- InSiPS2 (P6_3/mmc): r²SCAN+rVV10 volume 20 Å³/atom
- NaZnBi (F-43m): vdW-DF-cx volume 25 Å³/atom
- MoPd5Te (P4/mmm): r²SCAN volume 17 Å³/atom
- Hf2Mn3Si (R-3m): r²SCAN volume 15 Å³/atom
- Y2Ti2Si3 (P2_1/c): r²SCAN volume 19 Å³/atom
- MgScHfTiO6 (R3): r²SCANh volume 11 Å³/atom
- MgSc2HfSe6 (R3), non-spin-polarized: r²SCAN+rVV10 volume 24 Å³/atom
- BaTcSiO5 (Pnnm): r²SCAN volume 14 Å³/atom